First-principles data

According to DFT (r2SCAN), a Ga atom (bonded to 4 O; 2.92 Å from the defect) at an O vacancy (charge +2; the missing O was bonded to 1 In, 1 Ga and 1 Zn; nearest metals Ga at 2.4 Å, Zn at 2.6 Å, In at 2.6 Å, Ga at 2.8 Å and Ga at 2.9 Å) in amorphous mixed oxide of indium, gallium and zinc in the atomic proportions 1:4:1 (remark: not checked against measurements; a learned potential made the glass; without the cell's charged background, about 0.2 eV higher per unit of positive charge; with the core hole its sign may differ) has an initial-state Ga 1s binding-energy shift (relative to its element's mean in the defect-free film) of 0.08 eV and an initial-state Ga 1s binding-energy shift (relative to the same atom without the defect) of 0.29 eV.
According to r²SCAN-D4//ωB97X-D3(BJ), the gas-phase dissociative ionization e⁻ + MnCp(CO)2(PH3) → MnCp(CO)(PH3) + CO⁺ + 2 e⁻ (remark: not checked against measurements; the double hybrid and the other functionals disagree; a ground state's spin is unsure) has a thermochemical threshold energy at 0 K of 16.21 eV.